Computed values

Q: What does r2SCAN give for tantalum diantimonide [C2/m]?
A: The magnetic moment is 0.0 μ_B/atom.

Q: What does r2SCAN give for CoMn₂As₃ [P3̄m1]?
A: The magnetic moment is 1.3 μ_B/atom.

Task: estimate the r2SCAN result for Mo₁₁U₂Y₆₈Sr₃O₁₄₄ [P1̄].
Answer: magnetic moment 0.0 μ_B/atom

Task: estimate the r2SCAN+rVV10 result for YPr₂Na₃O₆ [C2/c] (remark: 4f moments left out).
Answer: magnetic moment 0.0 μ_B/atom

Task: estimate the r2SCAN result for Al₃Ga₈MgCa₁₁Si₁₂AsN₃₆ [P1].
Answer: magnetic moment 0.0 μ_B/atom

Task: estimate the r2SCAN result for Al₂Cu₃Ca [P6/mmm].
Answer: magnetic moment 0.0 μ_B/atom

Task: estimate the r2SCAN result for OsFeSc₄CsTe₂ [Pmm2].
Answer: magnetic moment 0.0 μ_B/atom

Q: What does r2SCAN+rVV10 give for La₃AsTe₃ [I4₁32]?
A: The magnetic moment is 0.0 μ_B/atom.

Q: What does r2SCAN give for TaTi₃Ba₂As₄O₂ [Cmmm]?
A: The magnetic moment is 0.0 μ_B/atom.

Q: What does r2SCAN+D4 give for BiTeO₃I [Pnma]?
A: The magnetic moment is 0.0 μ_B/atom.

Task: estimate the HSE06 result for Sn₁₂RhGe₃O₃₁Cl [Fmm2].
Answer: magnetic moment 0.0 μ_B/atom

Task: estimate the r2SCAN result for ZnAl2As2Te [Pca21].
Answer: magnetic moment 0.0 μ_B/atom